Simulation summary

ZnAl2Se4 (I-42m)
functional: PET-OMat-S+D3(BJ) (machine-learned potential)
energy relative to the P-42m structure: -1.16 meV/atom